Simulation summary

1. Ca2N3Nb (space group C2/c): HSE06 hybrid DFT computed energy gap 2.1 eV
2. PdTiZr (space group P4/mmm): DFT-LDA (remark: doubtful: it includes the strain energy of another functional's geometry) formation enthalpy -0.4 eV per atom